compound, space group, case, theory, remark, "activation energy for oxygen migration by the vacancy mechanism along the most favourable path, calculated with HSE06 [eV]"
tungsten molybdenum oxide (WMoO6), P21, "ion: O, by: vacancy, directions: 1", "a search for hops corrected in HSE06 (with a learned potential, which alone relaxed some or all structures)", here with no correction for the supercell's size, 0.24